Calculated properties

unsupported (011) nanosheet comprising 8 cationic layers of orthorhombic Pca21-HfO2, c-axis polarization, 1 HCl added to each side of the slab, in-plane cell area 37 Å² | PBEsol on r²SCAN+rVV10 geometries (remark: not checked against measurements) | energy of the parent bulk crystal relative to the bulk monoclinic (P21/c) phase: 60.0 meV per cation